Simulation summary

Q: What does rMS-RPBEl give for BiZr₂O₂(101) (space group #139) (3.5 Å slab)?
A: The work function is 2.87 eV.

Task: estimate the DFT (r2SCAN) result for TiZrAs(100) (space group #139) (3.7 Å slab).
Answer: work function 3.69 eV

Task: estimate the optB86b-vdW result for a (010) film of InPt₅ (film thickness ~8 Å, {110}-oriented with respect to the parent cubic axes, Au in place of the outermost Pt).
Answer: work function 5.26 eV

Task: estimate the DFT (r2SCAN) result for a sheet of V3S2.
Answer: work function 4.34 eV

Task: estimate the DFT (r2SCAN) result for a (100) film of YTi2Ir2 (about 8 Å thick (on the ordered crystal's own axes)).
Answer: work function 3.82 eV

Task: estimate the hybrid DFT (HSE06) result for the (10-10) surface of Ca2Au6Sb (space group P-3m1) (5.5 Å film).
Answer: work function 3.86 eV

Task: estimate the PBEsol+U result for a (001) film of CmAs (slab thickness of about 12 Å).
Answer: work function 3.85 eV

Q: What does DFT (r2SCAN) give for SrBa₃(001) (space group #63) (10.3 Å slab)?
A: The work function is 2.43 eV.

Q: What does r2SCAN+D3(BJ)-ATM give for ZnRh₂Sr(101̄0) (space group #166) (7.6 Å slab)?
A: The work function is 3.74 eV.

Q: What does BEEF-vdW give for CaSr₈(001) (space group #139) (11.8 Å slab)?
A: The work function is 2.68 eV.

Task: estimate the DFT (r2SCAN) result for TiNb₃Hf₂C₆(100) (space group #12) (14.3 Å slab).
Answer: work function 3.50 eV

Task: estimate the optPBE-vdW result for Ir₃Y(100) (space group #12) (8.6 Å slab).
Answer: work function 4.59 eV